Simulation summary

Crystal & Symmetry & Method & r2SCAN phonon thermal conductivity in the a direction at 300 K from Boltzmann transport theory [W/m-K] & κ_L along b at 300 K (r2SCAN, phonon BTE) [W/m-K] & c-axis lattice thermal conductivity at 300 K from the Boltzmann transport equation with r2SCAN [W/m-K] & Λ at κ_cum/κ_L = 0.5 (r2SCAN phonon BTE, 300 K) [nm] & r2SCAN-BTE orientationally averaged lattice thermal conductivity at 300 K in the isotopically pure limit [W/m-K] & Four-phonon scattering fraction for heat-carrying modes at 300 K from the Boltzmann transport equation with r2SCAN [%] \\
\hline
Zn2HgMgSe4 & I-42m & r2SCAN+rVV10 & 2.58 & 2.58 & 1.97 & 18.6 & 2.43 & 26.4 \\